Calculated properties

* HfO$_{2}$(-111) (monoclinic, hydroxylated, 2.3 terminal OH + 2.3 bridging OH + 2.3 H$_{2}$O per nm²), C atom (in C2H3O2; bonded to 3 H and C) of reacted acetic acid (split into C2H3O2 (on Hf) and H (on O)), coverage 0.76 per nm²: HSE06 ΔSCF on r²SCAN+rVV10 geometries (remark: not checked against measurements; other products may be lower) C 1s binding energy minus that of C bonded to 3 H and C in gaseous AcOH -1.31 eV
* non-crystalline SiO$_{2}$ carrying 4.1 OH per nm² of surface, surface Si atom (bonded to 3 O, and to F of the adsorbate; 1.2 Å below the adsorbate-free surface's top heavy atom) beside reacted BF3 (split into BF2 (on O) and F (on Si)), coverage 0.69 per nm²: r²SCAN+rVV10 (remark: one small patch, and a learned potential made the glass; the surface is metastable, as it has a lower form; other products may be lower) min. Si-O bond distance 1.58 Å, length of the longest silicon–oxygen bond 1.63 Å, Si(surface)-F(adsorbate) bond distance 1.59 Å
* Hf$_{0.5}$Zr$_{0.5}$O$_{2}$ in the tetragonal P42/nmc phase with 12.5% lanthanum and 12.5% tantalum substitution on the cation sublattice, stress-free, one quasi-random Hf12Zr12La4Ta4O64 cell: DFT (LDA) (remark: the same calculation in r2SCAN+rVV10 missed its lab check; the tetragonal cell is distorted, and is tetragonal only on average; the atoms moved further after the cell was relaxed, which leaves some stress) mean static relative permittivity at constant strain 37.0, smallest principal component of the clamped static dielectric tensor 28.4, middle principal static relative permittivity at fixed strain 35.0, largest principal low-frequency dielectric constant, clamped (fixed strain) 47.7
* the reaction Cu(acac)2* → Cu(acac)* + acac* on Cu(111), acac: acetylacetonate: optB88-vdW//rev-vdW-DF2 (remark: this method puts whole depositions too far uphill) reaction energy relative to isolated adsorbed species, without coadsorbate interactions 0.02 eV
* amorphous SiOCN with 11 at.% H (Si$_{40}$O$_{40}$N$_{18}$C$_{10}$H$_{14}$ model), reaction Si-O + H2 → Si-H + H-O of one molecule with one Si-O bond, at one 1.68 Å bond picked for a low transition state, with the attacked Si bonded to 2 O, 1 N and 1 C, and the leaving O to 2 Si at an angle of 153° to the bond: r²SCAN+rVV10 (remark: barely checked against measurements; the glass is a bond-switching model; probably about 0.2 eV too low, to judge by coupled cluster on molecules) E$_{TS}$ (vs. free gas + empty glass) 1.71 eV, barrier height from the molecule's lowest-energy configuration adjacent to the bond 1.83 eV
* free-standing Hf$_{0.5}$Zr$_{0.5}$O$_{2}$ slab (parent phase: polar orthorhombic Pca21, orientation: (110), cation layers: 7), polar axis c, Hf and Zr in alternate planes, bare: r²SCAN+rVV10 (remark: not checked against measurements) cation interlayer distance d_1,2, counted from the higher-vacuum-level face 1.831 Å, cation interlayer distance d_2,3, counted from the higher-vacuum-level face 1.670 Å, cation interlayer distance d_3,4, counted from the higher-vacuum-level face 2.046 Å, cation interlayer distance d_4,5, counted from the higher-vacuum-level face 1.532 Å, cation interlayer distance d_5,6, counted from the higher-vacuum-level face 2.206 Å, cation interlayer distance d_6,7, counted from the higher-vacuum-level face 1.308 Å
* amorphous InGaZnO4, O atom (bonded to 1 Ga and 3 Zn; 3.25 Å from the defect) at interstitial H (charge -1; as a hydroxyl; nearest metals Zn at 2.5 Å, Ga at 2.7 Å, Zn at 2.7 Å, In at 2.8 Å and Zn at 2.8 Å): DFT-r2SCAN (remark: not checked against measurements; a learned potential made the glass; metals trap two of the electrons, and in HSE06 such forms are almost never as stable as charge +1; includes a lasting rearrangement of the glass; without the cell's charged background, about 0.2 eV higher per unit of positive charge; with the core hole its sign may differ) initial-state O 1s core-level binding energy shift relative to the O average in the defect-free film 0.61 eV, initial-state contribution to the O 1s binding energy shift, referenced to the same atom with no defect present 0.37 eV
* gas-phase proton-transfer reaction IrH(CO)$_{4}$ + CH$_{3}$OH → Ir(CH$_{3}$O)(CO)$_{4}$ + H$_{2}$: ωB97X-D3(BJ) Ir–O internuclear separation for the new bond in the first-listed product 2.03 Å, BO_Mayer(Ir–O) of the new bond in product 1 0.64, Hirshfeld charge q(Ir) in the first product 0.10 e, newly formed H–H bond length in the second product 0.76 Å, Mayer bond order of the new H-H bond in the second product 1.00
* solid Ti(C10H21N3)(C5H5)2 (C10H21N3 has SMILES CC(C)N=C([N-]C(C)C)[N-]C(C)C), molecular crystal, space group P21/c, 4 formula units per primitive cell: r²SCAN+rVV10//rev-vdW-DF2 (remark: the same calculation in rev-vdW-DF2 missed its lab check on differences between like compounds; the crystal's bond lengths may be wrong, to judge by measurements) static energy of sublimation ΔE$_{sub}$, phonons and molecular vibrations excluded 131.3 kJ/mol, subl. enthalpy (298 K, ΔE$_{static}$ − 2RT approximation) 126.4 kJ/mol
* gas-phase dissociation AlH2(NMe2)⁻ → AlH(NMe2) + H⁻: ωB97M-V//ωB97X-D3(BJ) (remark: not checked against measurements; the ion is at best metastable) 0 K dissociation energy 2.83 eV
* clean (0001) face of Al$_{2}$O$_{3}$ in the alpha phase, surface Al atom (bonded to 3 O, and to Cl of the adsorbate; 0.4 Å above the adsorbate-free surface's top heavy atom; one of 3 alike) beside intact adsorbed TiCl4, coverage 0.73 per nm²: r²SCAN on r²SCAN+rVV10 geometries (remark: partly dissociated, with a bond stretched by over 18%) atoms-in-molecules (AIM) charge on Al in the ground state 2.46 e, Bader atomic charge q(Al) in the core-hole final state, hole charge counted 2.87 e
* clean W(110) surface, reaction Hf(NMe2)4 → C8H23HfN4* + H* (by C-H scission; Hf(NMe2)4 = tetrakis(dimethylamido)hafnium) at a full inhibitor layer of 3-hexyne (bound by hexyne → C6H9* + ½ H2; 3.4 per nm²), less one molecule per cell,, 1.48 nm² cell, gas at 10 Pa: transition-state theory on rev-vdW-DF2//r²SCAN+rVV10 (remark: not checked against measurements; with estimated vibrations) Arrhenius activation energy at 250 °C, relative to the adsorbed state 0.60 eV, log10 of the first-order rate constant for reaction of the adsorbed species, in s⁻¹, at 250 °C 2.7, log10(k_−1/s⁻¹) for the reverse step at 250 °C 7.0, log10 of the probability of reaction per gas-surface collision at 250 °C -10.5
* gas-phase dissociative ionization e⁻ + WO(OMe)2 → W(OMe)2⁺ + O + 2 e⁻: CCSD(T)//ωB97X-D3(BJ) (remark: not checked against measurements; a large triples correction) minimum energy thermochemically required for the reaction at 0 K 13.99 eV
* dication [La(OH)(H$_{2}$O)$_{7}$]²⁺ in water, dodecahedral, singlet: ωB97M-V/SMD//B3LYP-D4 with no outer waters HOMO energy -10.230 eV, LUMO energy (may be a diffuse state) 0.257 eV, implicit solvation energy -1000.2 kJ/mol, electric dipole moment with respect to the center of mass 14.01 D
* SiO$_{2}$/relaxed Si$_{0.25}$Ge$_{0.75}$(001), Si atom (bonded to 2 Si at 2.39 to 2.43 Å and 2 Ge at 2.42 to 2.44 Å; 2.3 Å into the Si0.25Ge0.75 from the interface) in a stack: r²SCAN ΔSCF on HSE06 geometries (remark: atoms' shifts narrowly missed their lab check; one small model of the interface; the alloy is an ordered stand-in; the frozen core made Si's shifts 12% too large in test molecules) Si 2p chemical shift from the average binding energy in the bulk-like region of the Si$_{0.25}$Ge$_{0.75}$ -0.11 eV
* amorphous oxide with a metal composition of In:Ga:Zn = 4:2:3, In atom (bonded to 5 O at 2.07 to 2.37 Å), defect-free, quenched sample 4: HSE06 on r²SCAN geometries (remark: such values missed their lab check, which had only other elements; a learned potential made the glass) ¹¹⁵In NQCC (C_Q) -135 MHz